{"formula": "MgIn2Se2S2", "sg": "P1", "xc": "GGA-PBEsol", "average electron effective mass [mₑ]": 0.18}
{"formula": "CuIn3P2S2", "sg": "P-4m2", "xc": "HSE06", "average electron effective mass [mₑ]": 0.11}
{"formula": "ZnMoN2", "sg": "P63/mmc", "xc": "TASK", "average electron effective mass [mₑ]": 0.55}
{"formula": "Cu2HgIn2Se5", "sg": "Cm", "xc": "HSE06", "average electron effective mass [mₑ]": 0.06}
{"formula": "La4Y2O9", "sg": "P3m1", "xc": "r²SCAN", "remark": "doubtful", "average electron effective mass [mₑ]": 2.22}
{"formula": "KHSe", "sg": "I4mm", "xc": "r2SCAN+rVV10", "average electron effective mass [mₑ]": 0.40}
{"formula": "LaScCu2O4", "sg": "P-3m1", "xc": "GGA-PBEsol", "average electron effective mass [mₑ]": 0.96}
{"formula": "BaSb2Te4", "sg": "R-3m", "xc": "LDA", "remark": "doubtful: the gap is so narrow that the bands may be inverted", "average electron effective mass [mₑ]": 0.12}
{"formula": "KRbNa2ZrTe4", "sg": "P2", "xc": "GGA-PBEsol", "average electron effective mass [mₑ]": 1.11}
{"formula": "MgAl2SeS2Te", "sg": "P1", "xc": "TASK", "average electron effective mass [mₑ]": 0.42}
{"formula": "ordered Rb2S0.5Se0.5", "sg": "R-3m", "xc": "GGA-PBEsol", "average electron effective mass [mₑ]": 0.32}
{"formula": "HgAl2Se2Te2", "sg": "C2", "xc": "r²SCAN", "remark": "doubtful", "average electron effective mass [mₑ]": 0.22}